| compound | space group | system | theory | remark | result |
|---|---|---|---|---|---|
| tetragonal MgB$_{2}$H$_{8}$ | I$\bar{4}$m2 | - | hybrid DFT (HSE06) | - | calculated least direct gap 7.73 eV |
| tetragonal ZnLaGeO | P4/nmm | - | DFT (r2SCAN) | - | density 6.35 g/cm³; energy above competing phases 35 meV/atom; cohesive energy 4.78 eV/atom; states at Fermi level 0.31 per eV per atom |
| orthorhombic ScCsO$_{2}$ | Pna2$_{1}$ | - | r2SCAN+rVV10 | - | density 4.23 g/cm³; energy above competing phases -3 meV/atom; cohesive energy 5.64 eV/atom |
| LaHfSbO6 | P312 | - | hybrid DFT (HSE06) | - | volume 14.4 Å³ per atom |
| orthorhombic V$_{2}$Pd$_{3}$S$_{8}$ | Pbam | - | hybrid DFT (HSE06) | - | calculated band gap 1.04 eV |
| trigonal GaSc$_{2}$F$_{9}$ | P$\bar{3}$m1 | - | DFT (r2SCAN) | - | density 2.99 g/cm³; energy above competing phases 5 meV/atom; cohesive energy 5.37 eV/atom |
| tetragonal Co$_{4}$ScYSi$_{4}$ | P4/mmm | - | r2SCAN, for the best-conducting or the mean polarisation | above a zero of ε1 at 1.95 eV that is too damped to count | energy of the lowest plasmon for the best-conducting or the mean polarisation 18.87 eV |
| rhombohedral CH$_{3}$NH$_{3}$SnI$_{3}$ | R3m | - | r2SCAN+rVV10 | - | formation energy -0.39 eV per atom |
| C5 Er1 Ta4 | R3̄m | - | DFT (r2SCAN) | - | formation energy -0.70 eV per atom |
| monoclinic CdCu$_{2}$B$_{2}$O$_{6}$ | P2$_{1}$/c | - | DFT (r2SCAN) | - | density 4.88 g/cm³; energy above competing phases 31 meV/atom; cohesive energy 5.17 eV/atom |
| rhombohedral MgGe$_{2}$As$_{2}$S$_{2}$ | R$\bar{3}$m | - | a calculation of masses (PBEsol's bands fitted to HSE06's, without spin-orbit coupling) | - | assured density-of-states mass of the electrons in HSE06 1.26 mₑ; limited density-of-states mass of the electrons in HSE06 1.26 mₑ |
| CaY2GeCl4 | P-3m1 | gap: G0W0, wavelength: 1064, thickness: 500 | r2SCAN with independent particles and G0W0's gap, at 1064 nm | - | refractive index at 1064 nm, if that lies below the direct gap 3.03; birefringence at 1064 nm, if that lies below the direct gap 1.074 |
| orthorhombic CrBaTe$_{2}$ | Cmcm | - | r2SCAN+rVV10 | - | volume 36.2 Å³ per atom |
| cubic ThSm | Fd$\bar{3}$m | - | DFT (r2SCAN) | - | density 9.73 g/cm³; states at Fermi level 1.34 per eV per atom |
| hexagonal Sn$_{3}$Ba | P6$_{3}$/mmc | - | DFT (r2SCAN) | - | resistivity at 300 K of a square wire 8 nm wide in r2SCAN 20.7 μΩ cm |
| Zr2WGe2 | P4/mbm | element: Ge | a learned potential, harmonic, on a structure that the potential relaxed and DFT didn't | - | lowest optical phonon at Γ (negative if imaginary) by a learned potential 88 cm⁻¹; highest phonon at Γ without the LO shift by a learned potential 301 cm⁻¹; lowest phonon among the waves that double the cell (negative if imaginary) by a learned potential 69 cm⁻¹; most imaginary phonon (negative, or 0 if there is none) by a learned potential 0 cm⁻¹; top of the phonon spectrum by a learned potential 309 cm⁻¹; mean phonon frequency by a learned potential 184 cm⁻¹ |
| Pd2ZrIn | Fm-3m | - | DFT (r2SCAN) | - | volume 17.8 Å³ per atom |
| GaGe3As | R-3m | - | r2SCAN+D4 | - | volume 22.7 Å³ per atom |
| orthorhombic PdNaCsP$_{2}$ | Cmcm | - | DFT (r2SCAN) | - | electronic permittivity 8.65 |
| orthorhombic RbBr$_{3}$ | Pnma | - | r2SCAN, of the electrons alone, at long wavelengths | - | refractive index 1.849; birefringence 0.450 |
| trigonal Nb$_{2}$CSe$_{2}$ | P$\bar{3}$m1 | - | r2SCAN+D4 | - | magnetic moment 0.00 μB per atom |
| orthorhombic NbTl$_{3}$O$_{4}$ | Imm2 | - | hybrid DFT (HSE06) | - | formation energy -1.59 eV per atom |
| tetragonal Ni$_{4}$Li$_{2}$GeSi | P4/mmm | - | DFT (r2SCAN) | - | phonon-limited resistivity at 300 K along the best direction in r2SCAN 7.97 μΩ cm; ratio of the highest to the lowest resistivity by direction in r2SCAN 1.04; phonon-limited resistivity at 77 K by Ziman's formula in r2SCAN 1.25 μΩ cm; rise of the phonon-limited resistivity with temperature at 300 K in r2SCAN 0.37 % per K; Drude lifetime of the electrons at 300 K in r2SCAN 13.6 fs; plasma energy in r2SCAN 6.63 eV |
| cubic Be$_{5}$Rh | F$\bar{4}$3m | - | DFT (r2SCAN) | - | magnetic moment 0.00 μB per atom |
| BiSeBr | Pnma | - | r2SCAN+D4 | - | volume 30.3 Å³ per atom |
| CaSiF₆ | R3̄, No. 148 | - | DFT (r2SCAN) | - | magnetic moment 0.00 μB per atom |
| tetragonal InNi$_{2}$Sc$_{2}$ | P4/mbm | - | DFT (r2SCAN) | - | magnetic moment 0.00 μB per atom |
| tetragonal Nb$_{5}$Zr$_{2}$ | I4/mmm | - | DFT-PBEsol | - | logarithmic mean energy of the phonons that couple 11.9 meV; London penetration depth without defects 50 nm; coherence length without defects 14 nm; spread of the superconducting gap over the Fermi surface 21 %; product of λ and the phonons' mean square energy 312 meV² |
| cubic RuTiTe | F$\bar{4}$3m | - | DFT-PBEsol | - | formation energy -0.59 eV per atom |
| monoclinic TiThO$_{4}$ | P2$_{1}$/c | - | DFT (r2SCAN) | - | electronic permittivity 5.29; lowest optical vibration at Γ 54 cm⁻¹; highest vibration at Γ, with the longitudinal shift 812 cm⁻¹; mean frequency of the polar vibrations 175 cm⁻¹ |
| RaPdCd | P-62m | - | DFT-PBEsol | - | logarithmic mean energy of the phonons that couple 5.7 meV; product of λ and the phonons' mean square energy 20 meV² |
| tetragonal Os$_{2}$BaP$_{2}$ | I4/mmm | - | DFT-PBEsol | - | phonon-limited resistivity at 300 K 29.2 μΩ cm |